Computed values

Within DFT (PBE), a 2D sheet of cadmium tin iodide CdSnI4 is found to have an average nearest-neighbor distance of 3.077 angstrom, a thickness d from the bottommost to the topmost atom of 3.623 angstrom, a cell parameter a of 4.429 angstrom, a cell length b of 7.790 angstrom and a mean distance d_avg of the 6 nearest atoms from the Cd site of 3.053 angstrom.
Within DFT (PBEsol), a sheet of VTaAs2Br2 (-0.5% biaxial strain in its plane) is found to have an average nearest-neighbor distance of 2.520 angstrom, a thickness d from the bottommost to the topmost atom of 3.390 angstrom, a shortest V–X distance (X in the first shell) of 2.481 angstrom and a longest V bond length in the first coordination shell of 2.577 angstrom.